Within revM06, CsPO₂ (P3₁21) is found to have a volume of 22.9 Å³ per atom.